DFT results

| formula | symmetry | case | theory | remark | smallest-magnitude principal value of the ²⁹Si hyperfine tensor [MHz] | ²⁹Si A-tensor principal component of second-largest magnitude [MHz] | ²⁹Si HF tensor principal value Aii (largest in magnitude) [MHz] |
|---|---|---|---|---|---|---|---|
| diamond cubic Si | Fd-3m | Pd on Si's site, charge +1, spin 1/2, about C3v symmetry, nucleus: Si with 4 Si at 2.35 to 2.36 Å, 5.85 Å from the atom with the most spin, mean of 3 alike | HSE06 | the isotropic part lacks core polarization | -4.98 | -5.19 | -10.0 |